Calculated properties

Formula  Symmetry  Theory  Remark  Mixing enthalpy with respect to C2/m LaYO3 and C2/m ScYO3 [meV atom⁻¹]
LaScY2O6  Cm, No. 8  MACE-MPA-0+D3(BJ) (machine-learned potential)  doubtful: the cell and its end members may not have kept one structure  29.75